DFT results

Calculations on tetragonal Li₂CdSiO₄ (space group I-42m, no. 121) with HSE06 yield a calculated minimum direct band gap of 5.08 eV.
Calculations on Pt5Al2B (space group I-42m) with r2SCAN yield a cell volume per atom of 14.3 A^3/atom.
Calculations on rhombohedral ordered Rb₀.₅K₀.₅TaO₃ (space group R3m, no. 160) with at 0 K, r2SCAN yield a max. clamped EO coefficient rij of 73.32 pm/V, a n³r^S in the optimum orientation of 779.1 pm/V and a maximum ratio of clamped n³r to the dielectric constant in the field direction of 8.49 pm/V.
With LDA, we obtain for tetragonal NaYGe₂N₄ (space group I-4, no. 82) a mass density of 5.32 g/cm³.
With r2SCAN+rVV10, we obtain for tetragonal BaPtH₄ (space group I4/mcm, no. 140) a net spin moment of 0.00 μ_B/atom.
Calculations on orthorhombic Li₂HgGeSe₄ (space group Pmn2₁, no. 31) with HSE06 yield a calculated energy band gap of 2.02 eV. When Li2HgGeSe4 (Pmn21) is measured, the band gap is 2.27 eV (orthorhombic).
Calculations on trigonal MoZn₉ (space group P-3m1, no. 164) with r2SCAN yield a net spin moment of 0.00 μ_B/atom.
With r2SCAN, we obtain for monoclinic BaMgS₄ (space group P2₁/c, no. 14) a mass density of 3.37 g/cm³, an energy relative to competing phases of 122 meV/atom and an E_coh of 3.89 eV per atom.
With r2SCAN, we obtain for trigonal Li₆PdSi₂ (space group P3m1, no. 156) a net spin moment of 0.00 μ_B/atom.
With r2SCAN+rVV10, we obtain for orthorhombic TlLaSnTe₃ (space group Imm2, no. 44) a calculated energy band gap of 0.92 eV.
With r2SCAN, we obtain for tetragonal PdCd₃ (space group I4/mmm, no. 139) a cell volume per atom of 18.6 A^3/atom.
With Boltzmann equation in r2SCAN, we obtain for SrGeTeO6 (space group P312) a directionally averaged lattice thermal conductivity κL at 300 K from the r2SCAN phonon BTE of 10.13 W/(m K).
With r2SCAN+rVV10, we obtain for cubic elpasolite CLLB a cell volume per atom of 35.0 A^3/atom.
Calculations on CaZnSi₂O₆ clinopyroxene with r2SCAN+rVV10 yield an ε(0) of 9.0.
Calculations on LiBa2CuAs2 (space group Pmma) with r2SCAN, averaged at 300 K yield an average hole effective mass of 0.34 m_e.
Calculations on orthorhombic KMgRhF₆ (space group Pnma, no. 62) with HSE06 yield a calculated minimum direct band gap of 3.66 eV.
With r2SCAN, we obtain for tetragonal LaCuGa₃ (space group I4mm, no. 107) an electron-phonon resistivity at 300 K of 19.9 uOhm cm.
Calculations on orthorhombic Rb₂PtP₂ (space group Cmcm, no. 63) with r2SCAN+rVV10 yield a cell volume per atom of 28.1 A^3/atom.
Calculations on trigonal K₂PdC₂ (space group P-3m1, no. 164) with r2SCAN+rVV10 with independent particles and HSE06's gap yield an ion-clamped dielectric constant within the independent-particle approximation (IPA) of 4.91, a polarization-dependent absorption edge shift of 0.69 eV, a photovoltaic efficiency limit for an absorber thickness of 500 nm of 15.8 % and an abs. coeff. (589 nm) of 0.00 per μm.
Calculations on hexagonal ScCrC₂ (space group P6₃/mmc, no. 194) with r2SCAN yield a bandwidth of hyperbolic dispersion of 0.00 eV, a chroma of 10, a lightness L* of 71, an a* of 10, a color coordinate b* of 4 and a minimum ħω_p over polarizations of 2.77 eV.
With a calculation of effective masses (r2SCAN on HSE06+D3's structure, without spin-orbit coupling), we obtain for Si5H3Cl (space group P3) a lowest hole effective mass in any crystal direction of 0.49 m_e, a hole effective mass in the heaviest direction of 31.35 m_e, a splitting between the top two valence bands at the VBM of 0.02 eV, a smallest vertical gap to the next band up among states near the conduction band edge of 0.79 eV and a minimum energy spacing between the highest and second-highest valence bands near the band edge of 0.00 eV.
Calculations on rhombohedral ScGeS₃ (space group R-3, no. 148) with r2SCAN+rVV10 yield an E_form of -1.24 eV per atom.
Calculations on cubic Nb₃Sb₂Se₅ (space group I-43m, no. 217) with HSE06 yield a calculated minimum direct band gap of 1.49 eV, a calculated E_gap with SO coupling of 1.31 eV, a mass density of 7.53 g/cm³ and an energy relative to competing phases of 125 meV/atom.
Calculations on tetragonal Sr₂Y₃As₃ (space group I4/mmm, no. 139) with r2SCAN+rVV10 yield a mass density of 4.35 g/cm³ and an E_coh of 4.58 eV per atom.